DFT results

r2SCAN predicts that lead silver tin sulfide (PbAg2SnS4) (I222, No. 23) has a formation energy of -0.39 eV per atom.

HSE06 predicts that CaInI3 (R3m) (remark: doubtful: it includes the strain energy of another functional's geometry) has a formation energy of -1.29 eV per atom.